{"formula": "MgCa₂O₃(11-20) surface", "sg": "P-3m1", "case": "slab thickness = 9.7 Å", "xc": "rev-vdW-DF2", "CBM depth below vacuum [eV]": 1.99}
{"formula": "Al₂InAs₂Sb(100) surface", "sg": "I-4m2", "case": "slab thickness = 8.5 Å", "xc": "HSE03", "CBM depth below vacuum [eV]": 3.94}
{"formula": "tin(II) monofluorophosphate (SnPO₃F)", "sg": "P2₁/c", "case": "freestanding sheet, 2L", "xc": "vdW-DF-cx", "CBM depth below vacuum [eV]": 3.21}
{"formula": "GaMgNO(100) surface", "sg": "Pca2₁", "case": "slab thickness = 11.2 Å", "xc": "SOGGA", "CBM depth below vacuum [eV]": 3.34}
{"formula": "AlB₅N₆(100) surface", "sg": "C2", "case": "slab thickness = 11.9 Å", "xc": "HISS", "CBM depth below vacuum [eV]": 4.05}
{"formula": "SnPb₄Te₅(100) surface", "sg": "Immm", "case": "slab thickness = 9.1 Å", "xc": "PBEsol", "CBM depth below vacuum [eV]": 3.91}
{"formula": "ordered In₀.₂₅Al₀.₇₅Sb(010) surface", "sg": "Cm", "case": "slab thickness = 4.4 Å", "xc": "r2SCAN", "CBM depth below vacuum [eV]": 3.66}
{"formula": "CoSb₂O₃Br₂", "case": "freestanding sheet", "xc": "HISS", "remark": "not the ground state", "CBM depth below vacuum [eV]": 3.27}
{"formula": "In₂B₂PAs₃(010) surface", "sg": "Cm", "case": "slab thickness = 9.3 Å", "xc": "SCAN+rVV10", "CBM depth below vacuum [eV]": 4.02}
{"formula": "YSr₂SbO₆(11-20) surface", "sg": "R-3", "case": "slab thickness = 11.7 Å", "xc": "vdW-DF2", "CBM depth below vacuum [eV]": 3.30}
{"formula": "CdPb₂SeTe₂(010) surface", "sg": "Imm2", "case": "slab thickness = 9.3 Å", "xc": "PBEsol", "CBM depth below vacuum [eV]": 4.07}
{"formula": "Be₂MgP₂(11-20) surface", "sg": "P-3m1", "case": "slab thickness = 12.7 Å", "xc": "HSE06", "CBM depth below vacuum [eV]": 3.64}